Simulation summary

TaFe4Al3 (P4/mmm) was studied in HSE06 (remark: doubtful: it includes the strain energy of another functional's geometry), where its formation energy from the elements equals 0.0 eV per atom. Within r2SCAN+SOC, the (11-20) surface of HfTiInN (P-3m1) (7.9 Å film) (remark: doubtful) is found to have a density of states N(E) averaged over approximately E<sub>F</sub> ± 0.2 eV of 0.553 states/eV per atom. Within r2SCAN+rVV10, a neutral Sn vacancy in SnMoSe4 (Cm) (36-atom cell) is found to have a mean outward relaxation of the nearest neighbours around the defect of 0.042 Å and a max. displacement of host atoms of 0.732 Å. Within HSE06, the BaPdP(100) surface (I4<sub>1</sub>md) (10.9 Å thick film) is found to have a calculated energy gap of 0.0 eV. The (100) surface of LaPtAlSi2 (I4mm) (13.0 Å film) was studied in r2SCAN+SOC, where its density of states N(E) averaged over approximately E<sub>F</sub> ± 0.2 eV equals 0.301 states/eV per atom. Within HSE06, HfNiSi2 (P4/nmm) is found to have a density of states N(E) averaged over approximately E<sub>F</sub> ± 0.4 eV of 0.430 states/eV per atom. Substitutional La on the Ca site in Ca<sub>2</sub>TeF<sub>2</sub> (I4/mmm) (1 in every 10 substituted) was studied in HSE06 (remark: doubtful: it includes the strain energy of another functional's geometry), where its ΔE<sub>sub</sub> equals 0.8 eV. Within rVV10, GeGaSbSe (P3m1) (remark: doubtful: it relaxed to a cell whose proportions differ from the given one's by over 8%) is found to have an average volume per atom of 28 Å^3/atom. A two-dimensional crystal of GeSSe (P2<sub>1</sub>/c) (1-layer) was studied in r2SCAN+D3(BJ), where its CBM depth below vacuum equals 3.7 eV. Ca2Co2CuO5 (Amm2) was studied in PBEsol (remark: doubtful), where its average volume per atom equals 11 Å^3/atom. Within SCAN, the BiTaO<sub>4</sub>(010) surface (Cm) (7.9 Å thick film) is found to have a CBM depth below vacuum of 3.4 eV. The (10-11) surface of Ba2SH2 (P-3m1) (10.2 Å film) was studied in mTASK, where its VBM depth below vacuum equals 3.1 eV. Within r2SCAN, Nb<sub>2</sub>Cu<sub>3</sub>Al (P6<sub>3</sub>/mmc) is found to have a density of states N(E) averaged over approximately E<sub>F</sub> ± 0.4 eV of 0.779 states/eV per atom, a spin polarization near E<sub>F</sub> of -41.67 % and a largest atomic spin magnetic moment of 0.625 μB. Within HSE06, the YAl(001) surface (Cmcm) (4.4 Å thick film) is found to have a work function φ of 3.4 eV. Within PBEsol, the Pd<sub>2</sub>AuAg<sub>2</sub>In<sub>2</sub>(100) surface (C2/m) (9.1 Å thick film) is found to have a work function φ of 4.3 eV. Within PBEsol, Cs<sub>2</sub>InCrI<sub>6</sub> (Fm-3m) (remark: not the ground state) is found to have a formation energy from the elements of -1.1 eV per atom.